Simulation summary

compound & symmetry & system & functional & result \\
\hline
copper zinc indium sulfide Cu$_{2}$ZnIn$_{2}$S$_{5}$ & #8 & $\mathrm{Ni_{In}}$ & the study of a defect (r2SCAN, against HSE06's band edges) & mid-gap defect formation energy in the most favourable chemical-potential limit 0.18 eV \\
magnesium zinc tin arsenide MgZnSn$_{2}$As$_{4}$ & #82 & $\mathrm{Li_{i}}$ & the study of a defect (r2SCAN+rVV10, against HSE06's band edges) & mid-gap defect formation energy in the most favourable chemical-potential limit 0.29 eV; interstitial formation energy at mid-gap (elemental reference) -0.93 eV \\
Be1 Hg1 Te2 & I-42d, no. 122 & thallium on the mercury site & the study of a defect (r2SCAN+rVV10, against HSE06's band edges) & mid-gap defect formation energy in the most favourable chemical-potential limit 0.96 eV \\
Ca3Al3SbSi2O14 & P321 & interstitial Ni & the study of a defect (r2SCAN, against HSE06's band edges) & mid-gap defect formation energy in the most favourable chemical-potential limit 2.35 eV; interstitial formation energy at mid-gap (elemental reference) 2.25 eV \\
TeSe & P1 & interstitial Na & the study of a defect (r2SCAN+rVV10, against HSE06's band edges) & mid-gap defect formation energy in the most favourable chemical-potential limit 1.29 eV; interstitial formation energy at mid-gap (elemental reference) -0.95 eV \\
Ba3SrSi8O8N8 & P1 & interstitial Li & the study of a defect (r2SCAN, against HSE06's band edges, with one trapped carrier's self-interaction removed) & mid-gap defect formation energy in the most favourable chemical-potential limit 0.42 eV; interstitial formation energy at mid-gap (elemental reference) -0.73 eV \\
MgHg2S3 & Imm2 & Na on Hg's site & the study of a defect (r2SCAN+rVV10, against HSE06's band edges) & mid-gap defect formation energy in the most favourable chemical-potential limit 0.64 eV \\
Sc2GeO5 & C2/c & Sb on Ge's site & the study of a defect (r2SCAN, against HSE06's band edges) & mid-gap defect formation energy in the most favourable chemical-potential limit 0.83 eV \\
N$_{6}$S$_{5}$ & #15 & $\mathrm{Li_{i}}$ & the study of a defect (r2SCAN+rVV10, against HSE06's band edges) & mid-gap defect formation energy in the most favourable chemical-potential limit -0.15 eV; interstitial formation energy at mid-gap (elemental reference) -2.41 eV \\
pyrochlore Sc$_{2}$Si$_{2}$O$_{7}$ & #227 & $\mathrm{Co_{Si}}$ & the study of a defect (r2SCAN, against HSE06's band edges) & mid-gap defect formation energy in the most favourable chemical-potential limit -0.01 eV \\
magnesium boride MgB$_{7}$ & #74 & $\mathrm{Mn_{i}}$ & the study of a defect (r2SCAN, against HSE06's band edges) & mid-gap defect formation energy in the most favourable chemical-potential limit 2.64 eV; interstitial formation energy at mid-gap (elemental reference) 1.81 eV \\
GeSe$_{2}$ & #43 & $\mathrm{In_{Ge}}$ & the study of a defect (r2SCAN+rVV10, against HSE06's band edges, with one trapped carrier's self-interaction removed) & mid-gap defect formation energy in the most favourable chemical-potential limit 0.49 eV \\
cesium lead oxide Cs$_{2}$PbO$_{2}$ & #2 & $\mathrm{N_{O}}$ & the study of a defect (r2SCAN+rVV10, against HSE06's band edges) & mid-gap defect formation energy in the most favourable chemical-potential limit 2.66 eV \\
mercury beryllium telluride Hg$_{2}$BeTe$_{3}$ & #36 & $\mathrm{Cu_{Hg}}$ & the study of a defect (r2SCAN+rVV10, against HSE06's band edges) & mid-gap defect formation energy in the most favourable chemical-potential limit -0.06 eV; ΔH$_{f}$ of the defect at E$_{F}$ = E$_{VBM}$ + E$_{g}$/2 on its energetically preferred site, in its most favorable growth limit -0.06 eV \\
zinc-blende InAs & F-43m & V on In's site & the study of a defect (r2SCAN+rVV10, against HSE06's band edges) & mid-gap defect formation energy in the most favourable chemical-potential limit 1.24 eV \\
cadmium beryllium selenide CdBe$_{2}$Se$_{3}$ & #43 & $\mathrm{Na_{i}}$ & the study of a defect (r2SCAN, against HSE06's band edges, with one trapped carrier's self-interaction removed) & mid-gap defect formation energy in the most favourable chemical-potential limit 1.75 eV; interstitial formation energy at mid-gap (elemental reference) 0.52 eV \\